compound, symmetry, case, theory, remark, result, experiment
B4 magnesia, -, +2.25% [1-100]/[11-20] shear strain, HSE06@PBE, -, "theoretical direct gap E_g,dir 5.070 eV", "unstrained MgO (rock-salt, Fm-3m): band gap = 7.8 eV (approximate)"
titanium tungsten oxide TiWO5, No. 25, -, r2SCAN, -, volume 13.2 Å3/atom, -
Ge6O, No. 163, -, r2SCAN, doubtful: it includes the strain energy of another functional's geometry, ΔE_f 0.31 eV per atom, -
SnSi4C5, Imm2, -, GFN1-xTB (tight binding), without LO-TO splitting, ω_max(Γ) 871 cm^-1, -
MnZnO2, Pm, on the lattice of CoZnO2, PBEsol, -, average distance from each atom to its closest neighbor 1.933 Å; mean Mn-site bond distance (CN = 4) 1.969 Å, -
copper zinc lead sulfide Cu2ZnPbS4, No. 121, -, r2SCAN, -, mass per unit volume 5.311 g cm⁻³; average distance from each atom to its closest neighbor 2.339 Å; lattice parameter a 5.507 Å; length of lattice vector c 10.88 Å; smallest separation between any lead atom and another atom 2.596 Å, -
indium gallium aluminum arsenide InGaAlAs3, No. 156, -, PBE, -, B_0 57 GPa, -
europium lead titanium oxide EuPbTi2O6, No. 121, -, LDA, -, ΔE_f -3.10 eV per atom, -